Computed values

| formula | space group | theory | remark | calculated energy gap [eV] |
|---|---|---|---|---|
| MnB2O4 | C2/c | HSE06 hybrid DFT | - | 5.88 |
| ThSnN | P4/nmm | HSE06 hybrid DFT | - | 0.00 |
| YAgSn2 | P4/mmm | r2SCAN meta-GGA | - | 0.00 |
| Li3Fe4CrO8 | C2/m | r2SCAN+U | - | 0.48 |
| Cs2RbFeCl6 | Fm-3m | r2SCAN+U+rVV10 | - | 2.63 |
| ScInCrCl6 | C2 | HSE06 hybrid DFT | - | 3.03 |
| K2FeO3 | C2/c | r2SCAN+U | - | 1.08 |
| Rb2LaDyS4 | P2/m | HSE06 hybrid DFT | 4f levels left out | 3.28 |
| KZnGaBr4 | P21/m | HSE06 hybrid DFT | - | 4.33 |
| BaAlIO6 | P312 | HSE06 hybrid DFT | - | 4.78 |
| C20H28NiS6 | P-1 | HSE06 hybrid DFT | - | 0.83 |
| CaCrO3 | C2/c | r2SCAN+U | - | 0.36 |
| Sc6Rh5Pt | Cmmm | r2SCAN meta-GGA | - | 0.00 |
| Ba7Al4Si9 | Fmm2 | HSE06 hybrid DFT | - | 0.00 |
| C8H11N5O3 | P-1 | HSE06 hybrid DFT | - | 4.22 |
| MnSbO2At | P21/m | HSE06 hybrid DFT | - | 2.12 |
| AgMnO3 | Im-3 | HSE06 hybrid DFT | - | 0.00 |
| LaAmCl4 | C2/c | r2SCAN+rVV10 | - | 0.35 |
| BaGdSi4N7 | P63mc | HSE06 hybrid DFT | - | 4.03 |
| Fr3AlF6 | Fm-3m | HSE06 hybrid DFT | - | 7.75 |
| Ba2Zn2SnGe | P-6m2 | HSE06 hybrid DFT | - | 0.00 |
| Ra2TiTaO6 | I4/mmm | r2SCAN+U | - | 0.96 |
| Rb2YUTe4 | P2/m | r2SCAN+rVV10 | - | 0.38 |
| Tl2AgCrS4 | C2/c | r2SCAN+rVV10 | - | 0.00 |
| RuH2Cl6 | C2/c | HSE06 hybrid DFT | - | 1.48 |
| Na3Pu2ZrS6 | C2/m | HSE06 hybrid DFT | - | 0.00 |
| Mg30CoTiO32 | P4/mmm | HSE06 hybrid DFT | - | 2.38 |
| orthorhombic BaCl2 | Pnma | HSE06 hybrid DFT | - | 6.29 |
| C4SBr4 | Pc | r2SCAN+rVV10 | - | 3.01 |
| GeAs2Se4 | R-3m | HSE06 hybrid DFT | - | 0.83 |
| NiIn10S10 | Pbam | r2SCAN meta-GGA | - | 0.15 |
| Ca8Bi5As | I-4 | HSE06 hybrid DFT | - | 0.00 |